* c-[CCCHCHCHCH]* → CCHCHCHCHC* on Mo(110): RPBE//rev-vdW-DF2 (remark: not checked against measurements) energy of reaction with all species adsorbed separately -0.07 eV
* SiH_ads → H_ads + Si_ads on the (10-15) surface of ruthenium: r2SCAN+rVV10//rev-vdW-DF2 (remark: not checked against measurements) energy of reaction with all species adsorbed separately -0.44 eV
* the reaction N2H4* → NH2NH* + H* on Ir(211): RPBE//rev-vdW-DF2 (remark: not checked against measurements) energy of reaction with all species adsorbed separately -0.38 eV
* amorphous SiO$_{2}$ with 4.1 OH per 100 Å² of surface, reaction [C2H3O2]* + Mo(PhEt)2 → [C2H3O2]Mo(PhEt)* + PhEt (Mo(PhEt)2 = bis(ethylbenzene)molybdenum) at a full inhibitor layer of acetic acid (bound by AcOH + OH* → C2H3O2* + H2O; 3.4 per nm²), less one molecule per cell,, 1.45 nm² surface unit cell: HSE06-D3(BJ)//r2SCAN+rVV10 (remark: not checked against measurements; one patch of a glass that a learned potential made; the separated products may be too high; the slab has a lower form) overall reaction energy, separated reactants to separated products 1.85 eV
* amorphous Si$_{3}$N$_{4}$, surface groups: 4.3 NH$_{2}$/nm² + 4.3 NH/nm², reaction [C5H9O2]* + MoO2Cl2 → Cl* + [C5H9O2]MoO2Cl at a full inhibitor layer of pivalic acid (bound by tBuCOOH + NH2* → C5H9O2* + NH3; 3.4 per nm²), less one molecule per cell,, 1.16 nm² surface unit cell: rev-vdW-DF2//r2SCAN+rVV10 (remark: not checked against measurements; its edge-sharing tetrahedra may be unusually reactive; one patch of a glass that a learned potential made; the slab has a lower form) energy change of reaction from isolated reactants to adsorbed products -0.11 eV, overall reaction energy, separated reactants to separated products 0.29 eV